Calculated properties

ωB97M-V//r2SCAN+rVV10 gives the ligand transfer F* + SiHCl(CH3)2 → Cl* + SiHF(CH3)2, which hands Cl to a top Al atom (originally bonded to 2 O and 2 F) on amorphous Al2O3 (7.2 F nm⁻²) (surface area of 1.11 nm² per cell) (remark: r2SCAN+rVV10 missed its lab check on barriers; one patch of a glass that a learned potential made; the barrier may be largely the molecule's release from another site; the surface is metastable, as it has a lower form) a reaction barrier with respect to the adsorbed reactant of 0.99 eV, an E_TS − E_separated reactants of 0.07 eV and a reverse activation energy from the adsorbed products of 0.67 eV.
LAK ΔSCF on r2SCAN geometries gives an In atom (with a share of the trapped electrons; neighbours O at 2.19, 2.29, 2.36 and 2.45 Å; nearest metal Zn at 2.55 Å; 2.69 Å from the defect) at interstitial H (charge -1; as a hydroxyl; nearest metals Zn at 2.5 Å, In at 2.7 Å, Ga at 2.7 Å, Ga at 2.9 Å and Ga at 3.0 Å) in amorphous multicomponent oxide with In, Ga and Zn cations in a mole ratio of 2:1:2 (remark: not checked against measurements; a learned potential made the glass; it may ionize in a larger cell; metals trap two of the electrons, and in HSE06 such forms are almost never as stable as charge +1; includes a lasting rearrangement of the glass; without the cell's charged background, about 0.2 eV higher per unit of positive charge) an In 3d core-level shift (CLS) from the mean In binding energy in the pristine film of -0.52 eV.